First-principles data

Formula, Case, Theory, Remark, Result
amorphous SiO2 with 4.1 Si-CH3 per nm², "reaction Mo(PhEt)2 → Mo(PhEt)* + PhEt (Mo(PhEt)2 = bis(ethylbenzene)molybdenum), 1.45 nm² cell", rev-vdW-DF2//r²SCAN+rVV10, not checked against measurements; may include the release of crowding strain; one patch of a glass that a learned potential made; the slab may have a lower form, "overall reaction energy, separated reactants to separated products 2.25 eV"
a-HfO₂ (6.7 OH/nm²), "reaction Hf(NMe2)4 → HfC8H24N4(H)* (in which the surface's O-H bond parts, with what it took from the surface in brackets; Hf(NMe2)4 = tetrakis(dimethylamido)hafnium) at a full inhibitor layer of imidazole (bound by imidazole + OH* → C3H3N2* + H2O; 3.3 per nm²), simulation cell cross-section 1.19 nm²", rev-vdW-DF2//r²SCAN+rVV10, not checked against measurements; one patch of a glass that a learned potential made, reaction energy from the separated reactants to the adsorbed products -1.75 eV
a-Al₂O₃ (7.2 OH/nm²), "reaction O-H* + InMe3 → O-InMe2* + CH4 (InMe3 = trimethylindium) at a full inhibitor layer of (dimethylamino)trimethylsilane (bound by SiMe3(NMe2) + H* → SiC3H9* + C2H7N; 2.7 per nm²), simulation cell cross-section 1.11 nm²", r²SCAN+rVV10, not checked against measurements; one patch of a glass that a learned potential made; the slab has a lower form, reaction energy from the separated reactants to the adsorbed products -2.22 eV
bare Cu(111) slab, "reaction Co(CO)3(NO) → Co(CO)2(NO)* + CO* at a full inhibitor layer of butanethiol (bound by BuSH → C4H9S* + ½ H2; 6.1 per nm²), less one molecule per cell,, simulation cell cross-section 1.48 nm²", rev-vdW-DF2//r²SCAN+rVV10, "not checked against measurements; the inhibitors move aside, over an unknown barrier", reaction energy from the separated reactants to the adsorbed products 0.90 eV
bare Co(0001) slab, "reaction C2H3O2* + H2 → AcOH + H* at a full inhibitor layer of acetic acid (bound by AcOH → C2H3O2* + ½ H2; 6.8 per nm²), simulation cell cross-section 1.47 nm²", r²SCAN+rVV10, this method missed its lab check on layers' densities and losses; other bonds change too, "overall reaction energy, separated reactants to separated products 0.56 eV; ΔE_des (gaseous product) 0.77 eV"
bare TiN(100), "reaction MoCl5 → MoCl5* (between the inhibitors) at a full inhibitor layer of 1,2-ethanedithiol (bound by ethanedithiol → C2H5S2* + ½ H2; 3.4 per nm²), 1.78 nm² cell", optB88-vdW//r²SCAN+rVV10, "not checked against measurements; other bonds change too; the inhibitors move aside, over an unknown barrier; the reference layer relaxed to a lower form", reaction energy from the separated reactants to the adsorbed products -2.44 eV
bare Pt(111) slab, "reaction HfCl4 → HfCl3* + Cl* at a full inhibitor layer of butylphosphonic acid (bound by BuPO3H2 → PC4H10O3* + ½ H2; 4.8 per nm²), less one molecule per cell,, simulation cell cross-section 1.67 nm²", rev-vdW-DF2//r²SCAN+rVV10, not checked against measurements; the reference layer relaxed to a lower form, reaction energy from the separated reactants to the adsorbed products -1.78 eV
hydroxylated (0001) surface of wurtzite ZnO with 5.6 bridging OH groups per nm², "reaction Ru(dmbd)(CO)3 → RuC9H10O3* (in which the surface's O-H bond parts; Ru(dmbd)(CO)3 = tricarbonyl(2,3-dimethylbutadiene)ruthenium), simulation cell cross-section 1.08 nm²", HSE06-D3(BJ)//r²SCAN+rVV10, not checked against measurements; the polar slab has an unscreened field, "ΔEr for forming the adsorbed products from the non-interacting reactants, with the surface annealed -1.47 eV"
amorphous Si3N4 with 4.3 NH2 and 4.3 NH per nm², "reaction Ru(tmm)(CO)3 → Ru(tmm)(CO)2* + CO (Ru(tmm)(CO)3 = tricarbonyl(trimethylenemethane)ruthenium) at a full inhibitor layer of pinacolborane (bound by HBpin + H* → BC6H12O2* + H2; 1.7 per nm²), less one molecule per cell,, 1.16 nm² cell", ωB97M-V//r²SCAN+rVV10, not checked against measurements; its edge-sharing tetrahedra may be unusually reactive; one patch of a glass that a learned potential made; the slab has a lower form, "reaction energy from the separated reactants to the adsorbed products -0.29 eV; overall reaction energy, separated reactants to separated products 0.06 eV"
a-WO₃ surface (4.1 OH nm⁻²) representing the native oxide of tungsten, "reaction O-[C6H11]* + MoCl5 → O-MoCl4* + [C6H11]Cl at a full inhibitor layer of 3-hexyne (bound by hexyne + H* → C6H11*; 2.7 per nm²), less one molecule per cell,, simulation cell cross-section 1.46 nm²", HSE06-D3(BJ)//r²SCAN+rVV10, "not checked against measurements; its electronic state is in doubt; may be too low, as electrons probably enter the slab's coarsely sampled conduction band; one patch of a glass that a learned potential made; other bonds change too", "reaction energy from the separated reactants to the adsorbed products -0.28 eV; overall reaction energy, separated reactants to separated products -0.22 eV"
bare (110) face of NiAl, "reaction [C4H9S]* + HfCl4 → Cl* + [C4H9S]HfCl3 at a full inhibitor layer of butanethiol (bound by BuSH → C4H9S* + ½ H2; 6.5 per nm²), simulation cell cross-section 0.92 nm²", r²SCAN+rVV10, not checked against measurements, reaction energy from the separated reactants to the adsorbed products 0.08 eV
bare Ru(0001) slab, "reaction HfCl4 → HfCl3* + Cl* at a full inhibitor layer of p-toluidine (bound by toluidine → C7H8N* + ½ H2; 1.9 per nm²), simulation cell cross-section 1.57 nm²", r²SCAN+rVV10, "not checked against measurements; the inhibitors move aside, over an unknown barrier", reaction energy from the separated reactants to the adsorbed products -1.29 eV
bare Rh(111), "reaction [C4H9S]* + MoCl5 → Cl* + [C4H9S]MoCl4 at a full inhibitor layer of butanethiol (bound by BuSH → C4H9S* + ½ H2; 7.0 per nm²), less one molecule per cell,, 0.99 nm² cell", optB88-vdW//r²SCAN+rVV10, not checked against measurements; its electronic state is in doubt; r2SCAN+rVV10's magnetism here may be an artefact; the reference layer relaxed to a lower form, "overall reaction energy, separated reactants to separated products 0.81 eV"
OH-terminated hexagonal La₂O₃(0001) at a coverage of 10.0 OH nm⁻², "reaction [C6H6N]* + HfCl4 → Cl* + [C6H6N]HfCl3 at a full inhibitor layer of aniline (bound by aniline + OH* → C6H6N* + H2O; 3.3 per nm²), less one molecule per cell,, simulation cell cross-section 1.20 nm²", optB88-vdW//r²SCAN+rVV10, "not checked against measurements; the slab has a lower form; the surface has many forms, and lower ones may exist", "overall reaction energy, separated reactants to separated products -0.33 eV"
bare Mo(110), "reaction CoCp2 → C10H9Co* + H* (by C-H scission; CoCp2 = bis(cyclopentadienyl)cobalt), 1.12 nm² cell", RPBE//r²SCAN+rVV10, not checked against measurements, "ΔEr for forming the adsorbed products from the non-interacting reactants, with the surface annealed -2.07 eV"
4H-SiC(0001) surface with one OH group bonded to each topmost Si, "reaction O-H* + Hf(MeCp)2Me(OMe) → O-Hf(MeCp)2Me* + MeOH (Hf(MeCp)2Me(OMe) = methoxo(methyl)bis(methylcyclopentadienyl)hafnium), simulation cell cross-section 0.98 nm²", rev-vdW-DF2//r²SCAN+rVV10, not checked against measurements; on the hexagonally stacked one of this polytype's two terraces, "overall reaction energy, separated reactants to separated products 0.82 eV"
H-passivated Si(100)-2×1 with each dimer atom bonded to one H, "reaction Hf(OiPr)4 → HfC12H28O4(H)* (in which the surface's Si-H bond parts, with what it took from the surface in brackets; Hf(OiPr)4 = tetraisopropoxohafnium), simulation cell cross-section 2.36 nm²", r²SCAN+rVV10, not checked against measurements; other bonds change too, reaction energy from the separated reactants to the adsorbed products -0.44 eV
wurtzite-type CoO(0001) surface with a bridging OH coverage of 5.7 nm⁻² (model of the native oxide of Co), "reaction O-H* + HfCp(NMe2)3 → O-Hf(NMe2)3* + CpH (HfCp(NMe2)3 = (cyclopentadienyl)tris(dimethylamido)hafnium), simulation cell cross-section 1.40 nm²", optB88-vdW//r²SCAN+rVV10, not checked against measurements; this method nearly closes the oxide's gap, "reaction energy from the separated reactants to the adsorbed products -2.15 eV; overall reaction energy, separated reactants to separated products -1.60 eV; ΔE_des (gaseous product) 0.55 eV"
bare W(110) slab, "reaction Mo(cht)(CO)3 → Mo(cht)(CO)2* + CO* (Mo(cht)(CO)3 = tricarbonyl(cycloheptatriene)molybdenum) at a full inhibitor layer of butanal (bound by butanal → C4H7O* + ½ H2; 4.0 per nm²), simulation cell cross-section 1.48 nm²", r²SCAN+rVV10, "not checked against measurements; the inhibitors move aside, over an unknown barrier", reaction energy from the separated reactants to the adsorbed products -0.29 eV
"monoclinic ZrO₂(1̄11), hydroxylated (4.5 bridging OH per nm²)", "reaction O-H* + Ru(EtCp)(dmpd) → O-Ru(EtCp)* + Hdmpd (Ru(EtCp)(dmpd) = (2,4-dimethylpentadienyl)(ethylcyclopentadienyl)ruthenium), simulation cell cross-section 1.33 nm²", r²SCAN+rVV10, not checked against measurements, "reaction energy from the separated reactants to the adsorbed products -0.48 eV; overall reaction energy, separated reactants to separated products 0.35 eV; ΔE_des (gaseous product) 0.82 eV"
a-MoO₃ with 4.1 OH/nm² (Mo native oxide model), "reaction MoCl5 → MoCl4* + Cl* at a full inhibitor layer of acetic acid (bound by AcOH + OH* → C2H3O2* + H2O; 4.1 per nm²), less one molecule per cell,, simulation cell cross-section 1.46 nm²", optB88-vdW//r²SCAN+rVV10, "not checked against measurements; a product has no bond to the surface, and might desorb; a structure isn't fully relaxed; may be too low, as electrons probably enter the slab's coarsely sampled conduction band; one patch of a glass that a learned potential made; the reference layer relaxed to a lower form", reaction energy from the separated reactants to the adsorbed products -1.44 eV
clean CoSi₂(111) surface with Si-Co-Si trilayer termination, "reaction HfCl4 → HfCl3* + Cl* at a full inhibitor layer of aniline (bound by aniline → C6H6N* + H*; 3.6 per nm²), simulation cell cross-section 1.10 nm²", rev-vdW-DF2//r²SCAN+rVV10, not checked against measurements, reaction energy from the separated reactants to the adsorbed products 0.12 eV
bare c-TaN(100) (distorted), "reaction BuSH → SH* + C4H9* (BuSH = butanethiol), simulation cell cross-section 1.54 nm²", optB88-vdW//r²SCAN+rVV10, not checked against measurements; a structure isn't fully relaxed; its electronic state is in doubt; the ideal slab's distortion is peculiar to this cell, "ΔEr for forming the adsorbed products from the non-interacting reactants, with the surface annealed -2.75 eV"